{"compound": "cubic GaAu2Mn", "space_group": "No. 225", "system": "cadmium atom occupying a gallium lattice site (Cd_Ga), 1/8 substitution", "method": "PBEsol+DMFT", "largest screened d-shell local moment in the paramagnetic phase [μ_B]": 3.789, "largest instantaneous d-shell moment m_inst [μ_B]": 3.881}
{"compound": "double perovskite RuLa2NaO6", "system": "barium atom occupying a lanthanum lattice site (Ba_La), 1/8 substitution", "method": "PBEsol+DMFT", "remark": "not the ground state", "largest screened d-shell local moment in the paramagnetic phase [μ_B]": 2.223, "largest instantaneous d-shell moment m_inst [μ_B]": 2.581}
{"compound": "orthorhombic AlGa2Ru3(010)", "space_group": "No. 65", "system": "6.3 Å thick film", "method": "PBEsol+DMFT", "largest screened d-shell local moment in the paramagnetic phase [μ_B]": 0.203, "largest instantaneous d-shell moment m_inst [μ_B]": 1.503, "mass enhancement factor": 1.269}
{"compound": "orthorhombic CuPd3Fe(001)", "space_group": "No. 63", "system": "5.8 Å thick film", "method": "PBEsol+DMFT", "largest screened d-shell local moment in the paramagnetic phase [μ_B]": 3.009, "largest instantaneous d-shell moment m_inst [μ_B]": 3.092}
{"compound": "Pt2CoRh6", "system": "(100) film, film thickness ~11 Å, plane indexed on the ordered lattice, Ir replacing the outermost Rh atoms", "method": "PBEsol+DMFT", "largest screened d-shell local moment in the paramagnetic phase [μ_B]": 1.077, "largest instantaneous d-shell moment m_inst [μ_B]": 1.750, "mass enhancement factor": 1.462}
{"compound": "monoclinic NiCs2P2S6", "space_group": "No. 14", "method": "PBEsol+DMFT", "largest screened d-shell local moment in the paramagnetic phase [μ_B]": 1.828, "largest instantaneous d-shell moment m_inst [μ_B]": 1.886}
{"compound": "cubic InMn4Hf", "space_group": "No. 216", "system": "tantalum atom occupying a hafnium lattice site (Ta_Hf), 1/4 substitution", "method": "PBEsol+DMFT", "largest screened d-shell local moment in the paramagnetic phase [μ_B]": 2.939, "largest instantaneous d-shell moment m_inst [μ_B]": 3.290}
{"compound": "Fe3Ge", "space_group": "Fm-3m", "system": "Co substituting for Ge, 1 in 8", "method": "PBEsol+DMFT", "largest screened d-shell local moment in the paramagnetic phase [μ_B]": 2.385, "largest instantaneous d-shell moment m_inst [μ_B]": 2.630}
{"compound": "cubic SnO2", "space_group": "No. 205", "system": "molybdenum atom occupying a tin lattice site (Mo_Sn), 25% Mo substitution", "method": "PBEsol+DMFT", "largest screened d-shell local moment in the paramagnetic phase [μ_B]": 1.809, "largest instantaneous d-shell moment m_inst [μ_B]": 2.152}
{"compound": "cubic Cr3As", "space_group": "No. 223", "system": "neutral chromium-on-arsenic antisite (Cr_As), calculated in a cell of 32 atoms", "method": "PBEsol+DMFT", "largest screened d-shell local moment in the paramagnetic phase [μ_B]": 0.496, "largest instantaneous d-shell moment m_inst [μ_B]": 2.046}
{"compound": "tetragonal CuAgK2F6", "space_group": "No. 139", "system": "neutral fluorine-site vacancy (V_F), calculated in a cell of 30 atoms", "method": "PBEsol+DMFT", "largest screened d-shell local moment in the paramagnetic phase [μ_B]": 0.897, "largest instantaneous d-shell moment m_inst [μ_B]": 0.991}
{"compound": "Ca2VO3", "space_group": "C2/m", "system": "Cr substituting for V, 1 in 8", "method": "PBEsol+DMFT", "largest screened d-shell local moment in the paramagnetic phase [μ_B]": 3.894, "largest instantaneous d-shell moment m_inst [μ_B]": 3.937}
{"compound": "monoclinic TiMn2S4(010)", "space_group": "No. 12", "system": "4.9 Å thick film", "method": "PBEsol+DMFT", "largest screened d-shell local moment in the paramagnetic phase [μ_B]": 3.773, "largest instantaneous d-shell moment m_inst [μ_B]": 3.921}
{"compound": "tetragonal Pd2La2PAsO2", "space_group": "No. 99", "system": "silicon atom occupying an arsenic lattice site (Si_As), 1/4 substitution", "method": "PBEsol+DMFT", "largest screened d-shell local moment in the paramagnetic phase [μ_B]": 0.022, "largest instantaneous d-shell moment m_inst [μ_B]": 0.806}
{"compound": "rhombohedral HNiOF", "space_group": "No. 160", "system": "neutral oxygen-site vacancy (V_O), calculated in a cell of 28 atoms", "method": "PBEsol+DMFT", "largest screened d-shell local moment in the paramagnetic phase [μ_B]": 1.906, "largest instantaneous d-shell moment m_inst [μ_B]": 1.930}
{"compound": "trigonal Ni2LaMgP2", "space_group": "No. 164", "system": "aluminum atom occupying a magnesium lattice site (Al_Mg), 1/4 substitution", "method": "PBEsol+DMFT", "largest screened d-shell local moment in the paramagnetic phase [μ_B]": 0.065, "largest instantaneous d-shell moment m_inst [μ_B]": 0.945}
{"compound": "TaWMoP3", "space_group": "P-6m2", "system": "Ag substituting for Mo, 1 in 6", "method": "PBEsol+DMFT", "largest screened d-shell local moment in the paramagnetic phase [μ_B]": 0.140, "largest instantaneous d-shell moment m_inst [μ_B]": 1.764}
{"compound": "orthorhombic Zn5Ag2Ru", "space_group": "No. 69", "system": "neutral silver-site vacancy (V_Ag), calculated in a cell of 32 atoms", "method": "PBEsol+DMFT", "largest screened d-shell local moment in the paramagnetic phase [μ_B]": 0.125, "largest instantaneous d-shell moment m_inst [μ_B]": 1.319}
{"compound": "tetragonal Al4CoFe3Mn4", "space_group": "No. 107", "method": "PBEsol+DMFT", "largest screened d-shell local moment in the paramagnetic phase [μ_B]": 1.256, "largest instantaneous d-shell moment m_inst [μ_B]": 2.050, "mass enhancement factor": 2.334}
{"compound": "L12 FeNi3", "space_group": "No. 221", "method": "PBEsol+DMFT", "largest screened d-shell local moment in the paramagnetic phase [μ_B]": 2.563, "largest instantaneous d-shell moment m_inst [μ_B]": 2.774}
{"compound": "tetragonal IrRu2Hf3", "space_group": "No. 123", "system": "neutral hafnium-site vacancy (V_Hf) (next to 8 Ru), calculated in a cell of 24 atoms", "method": "PBEsol+DMFT", "largest screened d-shell local moment in the paramagnetic phase [μ_B]": 0.000, "largest instantaneous d-shell moment m_inst [μ_B]": 1.457}
{"compound": "orthorhombic Ni2Pt2WMoMn2", "space_group": "No. 69", "method": "PBEsol+DMFT", "largest screened d-shell local moment in the paramagnetic phase [μ_B]": 1.250, "largest instantaneous d-shell moment m_inst [μ_B]": 2.346, "mass enhancement factor": 2.109}
{"compound": "triclinic FeZnPO5", "space_group": "No. 2", "system": "antimony atom occupying a phosphorus lattice site (Sb_P), 1/4 substitution", "method": "PBEsol+DMFT", "largest screened d-shell local moment in the paramagnetic phase [μ_B]": 4.684, "largest instantaneous d-shell moment m_inst [μ_B]": 4.714}
{"compound": "ZrTi6VN4", "space_group": "Amm2", "method": "PBEsol+DMFT", "largest screened d-shell local moment in the paramagnetic phase [μ_B]": 0.283, "largest instantaneous d-shell moment m_inst [μ_B]": 1.934}